Calculated properties

1. Rb2PtTe2 (#71): DD-RSH-CAM theoretical energy gap 2.01 eV
2. chalcopyrite zinc tin nitride, +0.5% biaxial strain in the (001) plane: mTASK theoretical energy gap 0.79 eV
3. Ta2WN3 (Amm2): HISS+SOC theoretical energy gap 0.00 eV
4. Rb2SeI4 (I4/mmm): HSE06 theoretical energy gap 2.53 eV
5. Y3GaN (Pm-3m), +0.8% uniaxial strain along [001]: r²SCAN electronic DOS in a window of about ±0.2 eV centered on the Fermi energy 0.370 states/eV per atom, direction-averaged ω_p 3.242 eV, Drude plasma frequency for light polarized in the basal plane 3.223 eV, Drude plasma energy ħω_p along the c axis 3.279 eV, orientation-averaged ρλ product 22.46 10⁻¹⁶ Ω m², basal-plane ρλ 22.70 10⁻¹⁶ Ω m²
6. Pt3CuAl2 (#156): EAM (force field) (remark: doubtful: it relaxed to a cell whose proportions differ from the given one's by over 8%) atomic volume 14.6 Å³/atom
7. VGeSb (#107): N12 softest optical mode frequency at q = 0 (negative if unstable) 153.2 cm⁻¹
8. Zr2Pt2GaP (#122): r²SCAN mass per unit volume 9.720 g/cm³, average nearest-neighbor distance ⟨d_NN⟩ 2.643 angstrom, lattice parameter a 6.108 angstrom, cell parameter along the c axis 12.33 angstrom, average distance from the P site to its 4 nearest neighbors 2.629 angstrom
9. LiAlSe2 (R-3m): SCAN average electron effective mass 0.41 m_e
10. cubic perovskite CsCaCl3 (Pm-3m): HSE06 theoretical smallest direct gap 6.919 eV
11. NbRh (#123), +3.6% shear strain between [100] and [001]: r²SCAN (remark: without LO-TO splitting) highest phonon wavenumber at q = 0 (without LO–TO splitting) 222 cm⁻¹
12. Mg2NbIn (#123): r²SCAN+SOC atomic volume 19.6 Å³/atom
13. Ba2ZnCd (#225): PBEsol electronic DOS in a window of about ±0.2 eV centered on the Fermi energy 0.728 states/eV per atom, mean Fermi velocity ⟨v_F⟩ 5.065 10⁵ m/s
14. Al2Ge (P63/mmc): SCAN+rVV10 atomic volume 21.9 Å³/atom
15. KInO2 (#166), on the lattice of KLuO2: B3LYP (remark: without LO-TO splitting) highest phonon wavenumber at q = 0 (without LO–TO splitting) 454 cm⁻¹
16. Ti3InAl2 (#123): r²SCAN atomic volume 17.0 Å³/atom